r2SCAN shifted to the HSE06 gap + spin-orbit coupling gives the potassium bismuth protactinium oxide K2BiPaO6 (Fm-3m) an energy at which direct absorption first reaches 10 per micrometre of 3.50 eV, a direct absorption coefficient at 589 nm of 0.00 per μm and an ideal PCE at 0.5 μm absorber thickness (direct transitions only) of 1.6 %.

r2SCAN shifted to the HSE06 gap gives langbeinite-type Cs2Mg2W3O12 an energy at which direct absorption first reaches 10 per micrometre of 6.55 eV, a direct absorption coefficient at 589 nm of 0.00 per μm and an ideal PCE at 0.5 μm absorber thickness (direct transitions only) of 0.0 %.